Calculated properties

shorted capacitor of wurtzite Al0.67Sc0.33N (0001) on Mo(110) and under Ru(0001), 8 cation planes thick, ordered alloy with zigzag chains of the rarer cation, bcc Mo and hcp Ru strained to fit the film, abrupt single-domain model / r2SCAN+rVV10 (remark: not checked against measurements) / lower principal strain of the bottom electrode to fit the film (positive if tensile): -4.3 % / higher principal strain of the bottom electrode to fit the film (positive if tensile): 3.6 % / lower principal strain of the top electrode to fit the film (positive if tensile): 4.4 % / higher principal strain of the top electrode to fit the film (positive if tensile): 4.9 %